First-principles data

Within r²SCAN+rVV10, ordered InSb0.5As0.5 (I-42d) is found to have a bulk modulus B0 of 52 GPa.
Within DFT-r2SCAN, NbWC (P4/nmm) is found to have a bulk modulus B0 of 288 GPa.
Within r²SCAN+rVV10, Pt2ZnAl (P4/mmm) is found to have a bulk modulus B0 of 212 GPa.
Within DFT-PBEsol, MnCo (P4/mmm) is found to have a bulk modulus B0 of 231 GPa.